| Compound | Symmetry | Case | Method | Computed band gap [eV] |
|---|---|---|---|---|
| In2PAs | P-4m2 | +1% biaxial strain in the (110) plane | DFT (PBE) | 0.0 |